First-principles data

Calculations on Mg3Hf4Zr2 (space group P-1) with r²SCAN yield an atomic volume of 22.9 Å^3/atom.
With r²SCAN+D4, we obtain for Ga3AlPAs3 (space group P3m1) (-1% (0001) biaxial strain) an atomic volume of 21.5 Å^3/atom.
With HISS, we obtain for CsMgSbBr6 (space group P312) (at 6 GPa) an atomic volume of 30.4 Å^3/atom.
With r²SCAN+SOC, we obtain for Ba2Zn4Al2SiGe (space group Amm2) (under uniaxial strain of -0.75% in the [001] direction) an atomic volume of 21.7 Å^3/atom.